r2SCAN predicts that orthorhombic ordered InTe0.5S0.5 (space group No. 31) (uniaxially strained by +1% along [001]) has a static εr of 16.1.
PBEsol predicts that rhombohedral MgYScHfO6 (space group No. 146) ((0001) in-plane biaxial strain of -3.6%, no out-of-plane cell relaxation) has a static εr of 14.4.